tetragonal La-Sc-Ir compound LaScIr (space group P4/nmm) by DFT (r2SCAN) → imaginary part of the interband dielectric function at 0.5 eV 51, imaginary part of the interband dielectric function at 0.75 eV 30, imaginary part of the interband dielectric function at 1 eV 18, imaginary part of the interband dielectric function at 1.25 eV 17, imaginary part of the interband dielectric function at 1.5 eV 15, imaginary part of the interband dielectric function at 2 eV 14
orthorhombic Ba-Sr-Ir compound BaSrIr₂ (space group Amm2) by DFT (r2SCAN) → imaginary part of the interband dielectric function at 3 eV 11, imaginary part of the interband dielectric function at 5 eV 7.2
orthorhombic Nb-Ni-Zn compound NbNi₂Zn₂ (space group Cmmm) by DFT (r2SCAN) → imaginary part of the interband dielectric function at 3 eV 16, imaginary part of the interband dielectric function at 5 eV 8.4
tetragonal calcium magnesium zinc silicide Ca₂MgZn₄Si₃ (space group P4̄m2) by DFT (r2SCAN) → imaginary part of the interband dielectric function at 0.5 eV 14, imaginary part of the interband dielectric function at 0.75 eV 9.2, imaginary part of the interband dielectric function at 1 eV 15, imaginary part of the interband dielectric function at 1.25 eV 17, imaginary part of the interband dielectric function at 1.5 eV 17, imaginary part of the interband dielectric function at 2 eV 21